Computed values

the gas-phase abstraction Rh(EtCp)(cod) + CH3 → Rh(cyclo[CH2CH2CHCHCH2CHCHCH])(EtCp) + CH4, cod: 1,5-cyclooctadiene by ωB97M-V//ωB97X-D3(BJ) (remark: this method missed its lab check on transition metals' reaction enthalpies) => 298 K reaction enthalpy -69.5 kJ mol⁻¹, ΔG$_{rxn}$ (100 °C, 1 bar) -71.1 kJ mol⁻¹, ΔG$_{rxn}$ (200 °C, 1 bar) -71.4 kJ mol⁻¹, ΔG$_{rxn}$ (300 °C, 1 bar) -71.7 kJ mol⁻¹, ΔG$_{rxn}$ (400 °C, 1 bar) -71.9 kJ mol⁻¹
Ge(111), with one H on each top Ge atom, etch step (*Ge)2GeI2 + I(g) → (*Ge)GeI3 + *Ge• (I• breaking the Ge-Ge back bond; once the site has reacted with 1 HI), 1.25 nm² cell by RPBE//r2SCAN+rVV10 (remark: r2SCAN+rVV10 missed its lab check on barriers; its electronic state is in doubt; semilocal DFT tends to lower or remove radicals' barriers; without the halogen atom's spin-orbit coupling) => apparent activation barrier relative to the separated reactants 0.06 eV